DFT results

LAK on r2SCAN geometries predicts that an O atom (bonded to 1 In, 2 Ga and 1 Zn at 1.89 to 2.61 Å) in a-InGaZnO (In:Ga:Zn = 4:2:3) (melt-quench model no. 2, without defects) (remark: such values missed their lab check; a learned potential made the glass) has a C_Q (e²qQ/h) of ¹⁷O of -3.23 MHz.

r2SCAN meta-GGA predicts that an O atom (bonded to 2 In and 3 Zn; to 2 In and 2 Zn without the defect; 3.58 Å from the defect) at interstitial H (charge -1; as a hydroxyl; nearest metals Ga at 2.4 Å, Ga at 2.4 Å, Zn at 2.5 Å, In at 3.1 Å and In at 3.2 Å) in amorphous InGaZnO4 generated with a cooling rate of 3 K/ps (remark: such values missed their lab check; a learned potential made the glass; metals trap two of the electrons, and in HSE06 such forms are almost never as stable as charge +1; includes a lasting rearrangement of the glass; the sign means little, as η is near 1) has a C_Q (e²qQ/h) of ¹⁷O of -1.96 MHz and an asymmetry η_Q of the quadrupole coupling tensor of 0.99.

HSE06 on r2SCAN geometries predicts that an O atom (bonded to 3 In at 2.07 to 2.12 Å) in amorphous-phase In2O3 (melt-quench model no. 1, without defects) (remark: such values missed their lab check; a learned potential made the glass) has a C_Q (e²qQ/h) of ¹⁷O of 5.90 MHz.

r2SCAN with semicore states predicts that an O atom (bonded to 3 In at 2.07 to 2.12 Å) in a-InGaZnO (In:Ga:Zn = 2:1:1) (melt-quench model no. 3, without defects) (remark: such values missed their lab check; a learned potential made the glass) has a C_Q (e²qQ/h) of ¹⁷O of 2.83 MHz.

r2SCAN meta-GGA predicts that an O atom (bonded to 2 In and 1 Zn; to 3 In and 1 Zn without the defect; 2.55 Å from the defect) at an O vacancy (charge +2; the missing O was bonded to 3 In and 2 Zn; nearest metals In at 2.0 Å, In at 2.4 Å, Zn at 2.5 Å, Zn at 2.7 Å and In at 2.7 Å) in a-InZnO (In:Zn = 1:1) (remark: such values missed their lab check; a learned potential made the glass) has a C_Q (e²qQ/h) of ¹⁷O of 5.07 MHz and an asymmetry η_Q of the quadrupole coupling tensor of 0.50.

LAK on r2SCAN geometries predicts that an O atom (bonded to 1 In and 2 Ga; 2.38 Å from the defect) at interstitial H (charge -1; as H on metal; nearest metals In at 1.8 Å, Ga at 1.8 Å, Zn at 2.8 Å, Ga at 3.0 Å and In at 3.1 Å) in a-InGaZnO (In:Ga:Zn = 2:3:1) (remark: such values missed their lab check; a learned potential made the glass; usually not the lowest form at this charge) has a C_Q (e²qQ/h) of ¹⁷O of 5.62 MHz.

HSE06 on r2SCAN geometries gives an O atom (bonded to 2 In and 2 Zn; 3.54 Å from the defect) at an O vacancy (charge 0; the missing O was bonded to 2 In and 1 Zn; nearest metals Zn at 1.6 Å, In at 1.9 Å, In at 2.3 Å, Zn at 2.7 Å and Zn at 3.1 Å) in a-InZnO (In:Zn = 1:3) (remark: such values missed their lab check; a learned potential made the glass; it may ionize in a larger cell) a C_Q (e²qQ/h) of ¹⁷O of 3.28 MHz.

HSE06 on r2SCAN geometries predicts that an O atom (bonded to 3 Ga at 1.88 to 1.96 Å) in amorphous-phase Ga2O3 (melt-quench model no. 4, without defects) (remark: such values missed their lab check; a learned potential made the glass) has a C_Q (e²qQ/h) of ¹⁷O of 5.92 MHz.

r2SCAN meta-GGA gives an O atom (of a hydroxyl; neighbours Ga at 1.92 Å (which has 5 O), In at 2.27 Å (6 O); H at 0.978 Å; 0.98 Å from the defect) at interstitial H (charge -1; as a hydroxyl; nearest metals Ga at 2.3 Å, Ga at 2.6 Å, Ga at 2.7 Å, In at 2.8 Å and Ga at 3.1 Å) in a-InGaO (In:Ga = 1:2) (remark: such values missed their lab check; a learned potential made the glass; metals trap two of the electrons, and in HSE06 such forms are almost never as stable as charge +1; includes a lasting rearrangement of the glass) a C_Q (e²qQ/h) of ¹⁷O of 6.74 MHz and an asymmetry η_Q of the quadrupole coupling tensor of 0.58.

r2SCAN meta-GGA gives an O atom (bonded to 1 Ga and 3 Zn at 1.93 to 2.03 Å) in a-InGaZnO (In:Ga:Zn = 1:1:2) (melt-quench model no. 3, without defects) (remark: such values missed their lab check; a learned potential made the glass; the sign means little, as η is near 1) a C_Q (e²qQ/h) of ¹⁷O of 0.95 MHz and an asymmetry η_Q of the quadrupole coupling tensor of 0.99.

LAK on r2SCAN geometries gives an O atom (bonded to 3 In and 1 Zn; 3.45 Å from the defect) at an O vacancy (charge 0; the missing O was bonded to 2 In, 1 Ga and 1 Zn; nearest metals Ga at 1.3 Å, In at 2.0 Å, In at 2.4 Å, Zn at 2.5 Å and In at 3.5 Å) in a-InGaZnO (In:Ga:Zn = 4:1:1) (remark: such values missed their lab check; a learned potential made the glass) a C_Q (e²qQ/h) of ¹⁷O of 1.45 MHz.

HSE06 on r2SCAN geometries predicts that an O atom (bonded to 3 In at 2.06 to 2.18 Å) (the higher in coupling of 2 such) in a-InGaZnO (In:Ga:Zn = 10:1:1) (melt-quench model no. 1, without defects) (remark: such values missed their lab check; a learned potential made the glass) has a C_Q (e²qQ/h) of ¹⁷O of 6.29 MHz.

HSE06 on r2SCAN geometries predicts that an O atom (bonded to 2 In, 1 Ga and 1 Zn; 3.90 Å from the defect) at an O vacancy (charge +2; the missing O was bonded to 3 In and 1 Zn; nearest metals In at 2.3 Å, In at 2.3 Å, Zn at 2.6 Å, In at 2.6 Å and In at 3.7 Å) in a-InGaZnO (In:Ga:Zn = 5:1:3) (remark: such values missed their lab check; a learned potential made the glass) has a C_Q (e²qQ/h) of ¹⁷O of -2.93 MHz.

HSE06 on r2SCAN geometries predicts that an O atom (bonded to 4 In; to 4 In and 1 Zn without the defect; 2.82 Å from the defect) at an O vacancy holding one H (charge +1; as H on metal; the missing O was bonded to 2 In, 1 Ga and 1 Zn; nearest metals Zn at 2.0 Å, In at 2.1 Å, Ga at 2.3 Å, In at 2.5 Å and Zn at 3.2 Å) in a-InGaZnO (In:Ga:Zn = 3:1:2) (remark: such values missed their lab check; a learned potential made the glass) has a C_Q (e²qQ/h) of ¹⁷O of -2.55 MHz.

r2SCAN meta-GGA gives an O atom (bonded to 1 In and 2 Zn at 1.87 to 2.02 Å) in a-InGaZnO (In:Ga:Zn = 2:2:1) (melt-quench model no. 1, without defects) (remark: such values missed their lab check; a learned potential made the glass) a C_Q (e²qQ/h) of ¹⁷O of 5.62 MHz and an asymmetry η_Q of the quadrupole coupling tensor of 0.23.